Calculated properties

Q: What does DFT-PBEsol give for Co2AgAl (P4/mmm)?
A: The lowest optical phonon frequency at Γ (imaginary shown as negative) is 86.74 1/cm.

Task: estimate the SOGGA11 result for Hf3Zr2WN6 (P3m1).
Answer: formation energy from the elements -1.46 eV atom⁻¹